DFT results

Formula  Symmetry  Theory  Result
MgFeO2  P4/mmm  PBEsol+SOC  mean density of states in a window of roughly ±0.4 eV centred on E_F 0.580 states/eV per atom; largest atomic spin magnetic moment 3.566 μ_B; maximum absolute local orbital moment 0.079 μ_B
PuTl3  Pm-3m  LDA  mean density of states in a window of roughly ±0.4 eV centred on E_F 1.738 states/eV per atom; arithmetic mean of the Voigt and Reuss shear moduli 31.48 GPa; Hill-averaged Young's modulus 81.56 GPa; ν_VRH 0.295; longitudinal wave speed c_L in a polycrystal 2.743 km/s; isotropic aggregate V_S 1.478 km/s